{"formula": "GaZnCa6", "sg": "I4/mmm", "xc": "PBEsol", "incompressibility [GPa]": 25}